Calculated properties

alpha-quartz GeO2 (space group P3121), F migration by the interstitial mechanism, path: the lowest for long-range travel along one line, charge -1
functional: DFT (PBEsol)
remark: a rival form or path lies close; not checked against measurements
activation volume for migration (positive when the barrier increases with pressure): -10.9 Å³
dE_m/dε for in-plane biaxial strain, (001) plane (ε > 0 in tension): 52 meV/%
(∂Em/∂ε)_min over orientations, uniaxial stress along [100], tension positive: 14 meV/%
highest change in migration barrier per unit tensile strain over all orientations, uniaxial stress along [100]: 24 meV/%

C₂H₂* → 2 CH* on B-precovered Ir(111) (23.3 B/nm²), periodic surface cell of 1.03 square nanometres
functional: harmonic transition-state theory on r²SCAN+rVV10//rev-vdW-DF2
remark: the same calculation in rev-vdW-DF2 missed its lab check on clean surfaces' barriers; the surface itself rearranges; the layer rearranges into a lower form than its reference; the saddle has no imaginary mode on a rigid slab; the layer rearranges into a higher form than its reference, and a lower one may exist; the search may have missed a lower arrangement of the layer
log10 of the reverse rate constant in s⁻¹ at 300 °C, per site at unit coverages: -9.1

single O atom inserted into amorphous Ta₇₅Si₂₅, in one cell, at the highest saddle of the easiest endless path, with nearby atoms Ta 1.99, Ta 2.03, Ta 2.04, Ta 2.07 Å away
functional: r2SCAN meta-GGA
remark: a learned potential made the glass; no mode is imaginary here, as the unstable one also moves the host
O vibrational frequency (frozen host, lowest of three modes): 215 cm⁻¹
O local vibrational mode (LVM) frequency (middle of three, fixed host): 500 cm⁻¹
vibration frequency of the stiffest of the three oxygen modes in a static host: 642 cm⁻¹

W (space group Pm-3n), F migration by the interstitial mechanism
functional: r²SCAN+rVV10 + harmonic transition-state theory on rescaled r²SCAN geometries and vibrations
remark: not checked against measurements
log₁₀ D (D in m²/s) at 100 °C: -15.1
log₁₀ D (D in m²/s) at 400 °C: -11.4
log₁₀ D (D in m²/s) at 800 °C: -9.7
apparent activation energy of the diffusion coefficient at 400 °C: 0.62 eV
log10 D0 (D0 in m²/s, T = 400 °C): -6.7

protolysis reaction TiCl₄(g) + HN(CH₃)₂(g) → Ti(N(CH₃)₂)Cl₃(g) + HCl(g)
functional: transition-state theory with Eckart tunneling on CCSD(T)//ωB97X-D3(BJ)
remark: the same calculation in ωB97M-V missed its lab check on rates; its basis overbinds saddles with such heavy atoms, so the barrier is probably too low
log10 k at 100 °C (high-pressure limit, k in cm³ molecule⁻¹ s⁻¹): -20.6
log10 k at 200 °C (high-pressure limit, k in cm³ molecule⁻¹ s⁻¹): -19.2
log10 k at 300 °C (high-pressure limit, k in cm³ molecule⁻¹ s⁻¹): -18.3
log10 k at 400 °C (high-pressure limit, k in cm³ molecule⁻¹ s⁻¹): -17.6

In on B's site beside a vacancy of N in free-standing monolayer h-BN
functional: HSE06 hybrid DFT
remark: the conduction band edge is a weakly bound state; such values missed their lab check
donor ionization energy (+/0): 4.12 eV
acceptor level (0/-) below Ec: 2.21 eV

a single Ru adatom on bare θ-TaN(0001), ending in Ta
functional: rev-vdW-DF2
remark: the same calculation in r2SCAN+rVV10 missed its lab check on metal adatoms
E_ads (vs. isolated atom, negative = bound): -7.454 eV

F⁻ binding to [ZrF(H₂O)₇]³⁺ in water to give [ZrF₂(H₂O)₆]²⁺ and H₂O
functional: ωB97M-V/SMD//B3LYP-D4 with no outer waters
remark: this method missed its lab check; the method's mean absolute error on like measurements is 8.1 log units
log10 of the stability constant at 25 °C: 27.2
ΔrG° at 25 °C: -155.0 kJ mol⁻¹

polar orthorhombic (Pca21) ZrO2, clamped to the polar phase's (001) plane at +1% biaxial strain, in its own lowest orientation
functional: HSE06 on r²SCAN+rVV10 geometries
remark: not checked against measurements
computed VBM–CBM gap: 5.47 eV

the gas-phase dissociative electron attachment e⁻ + MoCl3(NEtMe) → MoCl2(NEtMe) + Cl⁻
functional: ωB97M-V//ωB97X-D3(BJ)
remark: not checked against measurements
reaction threshold energy from thermochemistry at 0 K: -0.20 eV

TiSi2 (space group Fddd), free-standing 0.58 nm diameter [100] nanowire, with a the shortest axis and c the longest, 9 atoms per repeat, as Ti3Si6
functional: RPBE on rescaled r²SCAN geometries
remark: this method missed its lab check on elements' work functions; partly reconstructed from the ideal cut; counted from a Fermi level inside its gap
workfunction ϕ: 3.88 eV

the gas-phase dissociative electron attachment e⁻ + CuCl(CO) → Cu(CO)⁻ (as loosely held pieces) + Cl
functional: B2GP-PLYP-D3(BJ)//ωB97X-D3(BJ)
remark: not checked against measurements; a ground state's spin is unsure
reaction threshold energy from thermochemistry at 0 K: 4.44 eV

reactant complex of the gas-phase reaction Hf(N(CH3)2)4 + cyclo[NHSiH2NHSiH2] → Hf(NHSiH2NHSiH2N(CH3)2)(N(CH3)2)3, singlet; second reactant: a molecular model of a silazane ring of two Si; surface modeled: silicon nitride
functional: ωB97M-V//ωB97X-D3(BJ)
remark: not checked against measurements; a structure keeps a stray imaginary mode
enthalpy relative to the separated reactants at 298 K: -65.0 kJ mol⁻¹

Al₃Zr (space group I4/mmm, #139), Mg_Al center, 4e sublattice of Al, Strukturbericht D0_23
functional: r2SCAN meta-GGA
remark: not checked against measurements
relative formation energy of Mg (most stable site = 0) under extreme Al-rich conditions, at which a native defect forms at no energy cost: 1.19 eV
relative formation energy of Mg (most stable site = 0) under extreme Zr-rich conditions, at which a native defect forms at no energy cost: 0.03 eV
relative formation energy of Mg (most stable site = 0) at chemical potentials midway between the two limits: 0.03 eV

clean GaN(0001)-2×2 with Ga adatoms, neutral Ca atom on Ga's site, 1.05 nm² cell
functional: r²SCAN+rVV10
remark: includes a rearrangement of the surface; the dopant has lost some of that site's bonds; the polar slab has an unscreened field
mean length of the Ca atom's bonds to the host (in an adatom's place): 2.97 Å

RuAl (space group Pm3̄m, #221), freestanding (110) thin film (t = 2.95 nm), 14 atomic planes, ordered array of 7.9 H adatoms per nm² on the upper surface
functional: r2SCAN meta-GGA
remark: not checked against measurements; for the clean film: magnetic here, unlike the bulk, perhaps spuriously
surface binding energy per adsorbed H atom with respect to ½ H₂ (negative if favourable, not ZPE-corrected): -0.79 eV